Calculated properties

## NiAgSe<sub>4</sub> (P2/c)
DFT-r2SCAN results
minimum nickel–selenium bond distance d<sub>min</sub>: 2.31 Å
minimum silver–selenium bond distance d<sub>min</sub>: 2.62 Å

## La2CuSnO6 (P21/m)
DFT-r2SCAN results
effective mass of holes at 14° to the c-axis: 2.9 m_e
m<sub>h</sub> at 14° to the (100) plane normal: 3.9 m_e
hole effective mass along [010]: 4.1 m_e

## RhY<sub>4</sub> (I4<sub>1</sub>/amd)
DFT-r2SCAN results
on-site magnetic moment m_Y: 0.06 Bohr magnetons

## InCa<sub>2</sub> (Pnma)
DFT-r2SCAN results
position of the reflectivity dip: 610 nm
reflectance R(λ<sub>dip</sub>): 56 %

## Zn<sub>11</sub>Gd<sub>3</sub> (Immm)
DFT-r2SCAN results
400–700 nm absorption cross section per volume of a sphere in water in the small-particle limit: 16 μm²/μm³
700–1350 nm absorption cross section per volume of a sphere in water in the small-particle limit: 4.5 μm²/μm³

## GaAuU (P6<sub>3</sub>/mmc)
DFT-r2SCAN results
V<sub>zz</sub> at the Ga nucleus: 3.82 ×10²¹ V/m²
asymmetry parameter η of the Ga EFG tensor: 0.13
magnitude of the Ga quadrupole coupling constant: 15.8 MHz
maximum gallium nuclear quadrupole resonance (NQR) frequency: 7.93 MHz

## HgBa<sub>2</sub>S<sub>3</sub> (Pnma)
r2SCAN+rVV10 shifted to the HSE06 gap results
refractive index extrapolated to infinite wavelength: 2.38
ε<sub>inf</sub>: 5.68
optical constant n at 589 nm: 2.58
optical birefringence (λ → ∞): 0.063
birefringence value (Δn) at λ = 589 nm: 0.102
threshold energy for direct absorption of 1 per micrometer: 2.44 eV

## IrYRa<sub>2</sub>O<sub>6</sub> (Fm-3m)
DFT-r2SCAN results
L* (CIELAB colour): 52
a*: -5
CIELAB yellow-blue coordinate b*: -2
CIE 1976 a,b chroma: 5

## ZnCu<sub>2</sub>Pt<sub>3</sub> (P-3m1)
DFT-r2SCAN results
DOS at the Fermi level: 0.29 per eV per atom

## PuLi<sub>2</sub>NaCl<sub>8</sub> (P-1)
DFT-HSE06 results
calculated energy band gap: 1.23 eV

## ordered Cs<sub>0.2</sub>Rb<sub>0.8</sub>H (Immm)
r2SCAN+rVV10 results
minimum rubidium–hydrogen bond distance d<sub>min</sub>: 2.94 Å
minimum cesium–hydrogen bond distance d<sub>min</sub>: 3.02 Å

## In<sub>4</sub>NiLa (Cmcm)
DFT-r2SCAN results
G-modulus: 35.8 GPa
modulus of elasticity: 92.2 GPa
Poisson ratio: 0.29
density: 7.91 g/cm3
bulk modulus: 71.5 GPa
A<sub>U</sub>: 0.31

## Ba2Au4Ge3As (P-4m2)
DFT-r2SCAN results
compression modulus: 75 GPa

## ZrIn<sub>2</sub>F<sub>6</sub> (C2/m)
r2SCAN+rVV10 results
electron effective mass along a direction 8° from [100]: 0.99 m_e
electron effective mass at 8° from c*: 1.5 m_e
effective electron mass in the b direction: 4.6 m_e

## CuNi<sub>14</sub>Nb (P4/mmm)
DFT-r2SCAN results
magnetic moment per atom: 0.45 μB per atom

## Sr2FeO3S (P4/nmm)
DFT-r2SCAN results
minimum iron–oxygen bond distance d<sub>min</sub>: 1.88 Å
minimum iron–sulfur bond distance d<sub>min</sub>: 2.44 Å
minimum strontium–oxygen bond distance d<sub>min</sub>: 2.47 Å